Computed values

When antipolar Pbca-HfO2 with 3.12% of the host cations replaced by strontium and 1.56% of the oxygen sites left vacant to compensate (Hf31SrO63 SQS supercell, one configuration, matched to the polar phase's (001) plane at -1% biaxial strain, own lowest-energy orientation) is calculated with HSE06 on r²SCAN+rVV10 geometries (remark: not checked against measurements), the calculated electronic band gap (counting any defect levels) is 5.76 eV. When h-BN-like GaN with 33.3% Sc substitution on the cation sublattice, layers constrained to be planar (lattice-matched in plane to wurtzite (0001), biaxially strained by -2%, one SQS supercell (Ga32Sc16N48)) is calculated with HSE06 on r²SCAN+rVV10 geometries (remark: this method missed its lab check), the calculated electronic band gap (counting any defect levels) is 3.47 eV.